adsorbed CH₂CHCC on Ru(101̄5) by rev-vdW-DF2 => nearest-neighbour C_ads–Ru_surf distance 2.01 angstrom, maximum C-C bond length within the adsorbate 1.44 angstrom, largest C-H bond length inside the adsorbate 1.10 angstrom